DFT results

formula; space group; method; result; measured
fluorite calcium fluoride (111) surface; -; DFT (r2SCAN); valence band maximum below the vacuum level 8.50 eV; CaF2 (Fm-3m): ionisation energy = 11.96 eV (printed as work function, counted from valence band top)
lanthanum borate (LaBO3); C2/c, no. 15; DFT (r2SCAN); net magnetization 0.00 Bohr magnetons per atom; -
Ir11AgSn10Te2; P-3m1, no. 164; DFT (r2SCAN); "weighted surface energy of the Wulff shape 0.81 J/m^2; relative area of the most exposed facet family in the Wulff construction 53 %; Wulff shape flatness 2.07; Wulff shape elongation 1; degree of sphericity of the equilibrium crystal habit 0.78; formation energy E_f of 5 nm NPs -0.057 eV/atom"; -
chalcopyrite copper gallium telluride; -; hybrid DFT (HSE06); mean atomic volume 27.6 Å3/atom; -
Zn2PCl; I-42d, no. 122; hybrid DFT (HSE06); net magnetization 0.00 Bohr magnetons per atom; -
Ba7Nb6O21; R-3m, no. 166; DFT (r2SCAN); K0 137 GPa; -
K3YIr6O19; R3; DFT (r2SCAN); "calculated density 6.84 g/cc; E_hull (compound itself excluded from the hull) 58 meV atom⁻¹; cohesive energy Ec 4.80 eV/atom; total density of states (TDOS) at EF 0.31 per eV per atom"; -
VSbO5; C2/c, no. 15; r2SCAN+U+rVV10; "calculated density 4.25 g/cc; E_hull (compound itself excluded from the hull) -11 meV atom⁻¹"; -
Al2GeS4; P-3m1; r2SCAN+D4; calculated smallest direct band-gap energy Eg,dir 2.33 eV; -
Y2AlSi; P21/m, no. 11; DFT-PBEsol; K0 80 GPa; -
YAl2N3; Cmc21, no. 36; hybrid DFT (HSE06); calculated energy gap 3.38 eV; -
Rb4Sc3Sb3Se8 (01-16) surface; P-3m1, no. 164; r2SCAN+rVV10; E_surf 0.38 J/m^2; -
KGaSb4Si2Se12; P-42c; hybrid DFT (HSE06); "calculated smallest direct band-gap energy Eg,dir 2.43 eV; calculated Eg (with SOC) 2.38 eV"; -
Ba4Zr3TiS12; P21/c; r2SCAN+rVV10; heat of formation -2.10 eV/atom; -
KBa3CaB3N6; R-3m, no. 166; hybrid DFT (HSE06); net magnetization 0.00 Bohr magnetons per atom; -
KSc4Zr4Nb2C9F2; R-3m, no. 166; r2SCAN+rVV10; "cohesive energy Ec 6.97 eV/atom; total density of states (TDOS) at EF 0.348 per eV per atom"; -